First-principles data

crystal & case & theory & remark & result \\
\hline
near-interface oxygen vacancy at SiO$_{2}$/4H-SiC(11$\bar{2}$0) & distance to interface 2 = 4.0 Å, in a-SiO$_{2}$, Si coordination number 2 & DFT-r2SCAN & one site in one model; not converged with the cell's size; the same calculation in HSE06 missed its lab check & defect effective U parameter centered on charge state +1 -0.63 eV \\
O$_{2}$ as a molecular interstitial in an amorphous InGaZnO$_{4}$ model obtained by cooling at 270 K ps⁻¹ & at a void-edge site hosting molecular O$_{2}$ (S = 1) at q = 0, one O coordinated to In at 2.52 Å and the other to no metal & HSE06 (relaxed in HSE06) & a learned potential made the glass; not checked against measurements, and a related check on crystals missed; one site in one model & correlation energy U 0.51 eV \\
interstitial O in amorphous In-Ga oxide (In:Ga = 1:1) & at a site where it rests at charge 0 as a peroxide ion, with O bonded to Ga at 1.93 Å, and O bonded to Ga at 1.87 Å, Ga at 1.91 Å & DFT-r2SCAN & a learned potential made the glass; not checked against measurements, and a related check on crystals missed; a single hole may be bound too weakly; one site in one model & correlation energy U -0.02 eV \\
nitrogen substituting for oxygen in amorphous indium gallium zinc oxide (In:Ga:Zn = 5:1:6) & O site with d(O–Ga) = 1.84 Å and d(O–In) = 2.06, 2.16 Å in the defect-free cell & DFT-r2SCAN & a learned potential made the glass; not checked against measurements, and a related check on crystals missed; a single hole may be bound too weakly; one site in one model & correlation energy U 0.64 eV \\
N on O's site in amorphous In-Ga-Zn oxide (In:Ga:Zn = 10:1:1) & at an O site originally bonded to In at 2.09 Å, In at 2.15 Å, In at 2.26 Å, In at 2.42 Å & HISS & a learned potential made the glass; not checked against measurements, and a related check on crystals missed; a single hole may be bound too weakly; one site in one model; includes a lasting rearrangement of the glass & correlation energy U -0.35 eV \\
H interstitial defect near the Al$_{2}$O$_{3}$–GaN(0001) interface & depth 0.8 Å in GaN from interface 2 (N-polar (000$\bar{1}$) GaN/Al$_{2}$O$_{3}$), q = +1: bonded to 1 N, q = -1: bonded to 3 Al & DFT-HSE06 & one site in one model; the H stays a proton, with its electrons on the stack's own atoms; its depth differs with its charge; this method missed its lab check & defect effective U parameter centered on charge state 0 -3.23 eV \\
V_S near the a-SiO$_{2}$/1L-MoS$_{2}$ interface & depth 1.5 Å in the MoS$_{2}$ monolayer from interface 2, 3 Mo neighbours & TASK & one site in one model; a nearby site is lower; the defect moves or rebonds away from this site; not converged with the cell's size; a broken-symmetry spin state; the same calculation in HSE06 missed its lab check & defect effective U parameter centered on charge state 0 1.68 eV; defect effective U parameter centered on charge state -1 0.35 eV \\
O vacancy in the interface region of SiO$_{2}$ on Si(001), model 3 & distance to interface 1 = 5.6 Å, in a-SiO$_{2}$, Si coordination number 2 & TASK & one site in one model; not converged with the cell's size; the same calculation in HSE06 missed its lab check & defect effective U parameter centered on charge state +1 -2.22 eV \\
interstitial O in amorphous In-Ga-Zn oxide (In:Ga:Zn = 2:3:1) & at a site where it rests at charge 0 as a peroxide ion, with O bonded to Ga at 2.06 Å, Ga at 2.24 Å, In at 2.28 Å, and O bonded to In at 2.19 Å, In at 2.45 Å & DD-PBE0 & a learned potential made the glass; not checked against measurements, and a related check on crystals missed; a single hole may be bound too weakly; one site in one model & correlation energy U -0.69 eV \\
nitrogen substituting for oxygen in amorphous indium gallium zinc oxide (In:Ga:Zn = 1:4:1) & original O-site coordination: Ga, Zn and In at 1.91, 1.92 and 2.44 Å, respectively & DFT-r2SCAN & a learned potential made the glass; not checked against measurements, and a related check on crystals missed; a single hole may be bound too weakly; one site in one model & correlation energy U 0.26 eV \\
oxygen vacancy near the a-Al$_{2}$O$_{3}$/a-InGaZnO$_{4}$ interface & site in the amorphous InGaZnO$_{4}$ film, 6.6 Å off interface 2, bonds to 2 gallium, 1 indium and 1 zinc & DFT-r2SCAN & one site in one model; includes a wider rearrangement of the stack; not converged with the cell's size; a lower structure may be missing; the same calculation in HSE06 missed its lab check & defect effective U parameter centered on charge state +1 -0.57 eV \\
amorphous indium gallium zinc oxide (In:Ga:Zn = 3:2:1 in atomic ratio) with interstitial oxygen & at a site where it rests at charge 0 as a peroxide ion, with O bonded to Ga at 1.93 Å, In at 2.28 Å, and O bonded to In at 2.25 Å & HSE06 (relaxed in HSE06) & a learned potential made the glass; not checked against measurements, and a related check on crystals missed; one site in one model; includes a lasting rearrangement of the glass; a lower form of another sort isn't counted & correlation energy U -1.80 eV \\
silicon dangling bond with three silicon back bonds near the interface of lanthanum-doped HfO$_{2}$ on SiO$_{2}$/Si(001) & at a depth of 0.7 Å in Si, measured from interface 4 between its lower (001) face and SiO$_{2}$ & HISS & one site in one model; the same calculation in HSE06 failed its lab check & defect effective U parameter centered on charge state 0 1.14 eV \\
a Si dangling bond (backed by one Ge, one O and one Si) near the interface of HfO2/SiO2 on Si0.5Ge0.5(001) strained to Si & 0.4 Å into the Si0.5Ge0.5 from interface 4, the lower (001) face of Si0.5Ge0.5 against SiO2 & DFT-HSE06 & one site in one model; this method failed its lab check on Si and SiC & defect effective U parameter centered on charge state 0 0.68 eV \\
oxygen interstitial (O_i) in amorphous Ga-Zn oxide with Ga:Zn = 2:1 & peroxo species when q = 0, r(O–Ga) = 2.06, 2.22 Å and, for the partner atom, r(O′–Ga) = 1.95, 2.08 Å & DD-PBE0 & a learned potential made the glass; not checked against measurements, and a related check on crystals missed; a single hole may be bound too weakly; one site in one model & correlation energy U -0.36 eV \\
an O vacancy near the interface of Al2O3 on 4H-SiC(0001) & 0.8 Å into the amorphous Al2O3 from interface 1, the Si face, (0001), of 4H-SiC against Al2O3, at a site bonded to 1 Al + 1 Si & TASK & one site in one model; includes a wider rearrangement of the stack; a lower structure may be missing; the same calculation in HSE06 missed its lab check & defect effective U parameter centered on charge state +1 0.03 eV \\
hydrogen interstitial near the interface between monoclinic HfO$_{2}$(001) and amorphous SiO$_{2}$ & 4.4 Å inside a-SiO$_{2}$ from interface 2, coordinated by 1 O (q = +1) or 1 Si (q = -1) & HISS & one site in one model; its depth differs with its charge; the same calculation in HSE06 missed its lab check & defect effective U parameter centered on charge state 0 -1.91 eV \\
amorphous indium gallium zinc oxide (In:Ga:Zn = 2:1:1 in atomic ratio) with interstitial oxygen & site forming a peroxide O–O dimer in charge state 0, first O bound to In (2.12 Å) and In (2.22 Å), second to Zn (2.01 Å) and In (2.16 Å) & DFT-HSE06 & a learned potential made the glass; not checked against measurements, and a related check on crystals missed; a single hole may be bound too weakly; one site in one model & correlation energy U -1.19 eV \\
N on O's site in amorphous Ga2O3 & at an O site originally bonded to Ga at 1.82 Å, Ga at 1.84 Å, Ga at 1.89 Å & DD-PBE0 & a learned potential made the glass; not checked against measurements, and a related check on crystals missed; a single hole may be bound too weakly; one site in one model & correlation energy U -0.38 eV \\
an O vacancy near the interface of amorphous Al2O3 on amorphous InGa3Zn2O8 & 3.2 Å into the amorphous Al2O3 from interface 1, at a site bonded to 4 Al & HISS & one site in one model; a lower structure may be missing; the same calculation in HSE06 missed its lab check & defect effective U parameter centered on charge state +1 -0.34 eV \\
N vacancy near the interface of Si$_{3}$N$_{4}$ on the polar faces of Al$_{0.25}$Ga$_{0.75}$N & 4.0 Å into amorphous Si$_{3}$N$_{4}$ from interface 2 (N face, (000$\bar{1}$), of Al$_{0.25}$Ga$_{0.75}$N), site bonded to 3 Si & DFT-r2SCAN & one site in one model; the defect moves or rebonds away from this site; the same calculation in HSE06 missed its lab check & defect effective U parameter centered on charge state 0 -1.08 eV \\